Compound & Space group & Case & Method & E$_{form}$ [eV atom⁻¹] \\
\hline
La$_5$Ge$_3$ & P6$_3$/mcm & - & DFT (r2SCAN) & -0.8 \\
LiMg$_2$Ni$_2$Sb$_2$ & I$\bar{4}$2d & - & DFT (r2SCAN) & -0.4 \\
Li4Ni3Zn3 & R3m & - & DFT (r2SCAN) & -0.1 \\
LiCaMg & Imma & - & DFT (PBEsol) & -0.1 \\
IrTeI & Pmmn & - & r2SCAN+rVV10 & -0.2 \\
TcSiP & Cmc2$_1$ & - & DFT (r2SCAN) & -0.4 \\
Pb(BH$_4$)$_2$ & P$\bar{3}$m1 & - & DFT (r2SCAN) & 0.0 \\
SrYO$_2$I & Cmcm & - & hybrid DFT (HSE06) & -2.9 \\
RbKTeO$_3$ & P$\bar{3}$ & - & DFT (r2SCAN) & -1.6 \\
Sc2TcAu & Fm-3m & - & DFT-LDA & -0.6 \\
ZrFeP & Pnma & NM calculation & DFT (r2SCAN) & -1.0 \\
NaLiTe & P4/nmm & - & r2SCAN+rVV10 & -1.2 \\
SrAlSnH & P3m1 & - & r2SCAN+rVV10 & -0.6 \\
Tl$_2$CoFeO$_6$ & R3 & - & r2SCAN+U & -1.1 \\
La2CBr & R-3m & - & DFT (r2SCAN) & -1.1 \\
YbPdAl & Pnma & - & DFT (r2SCAN) & -0.9 \\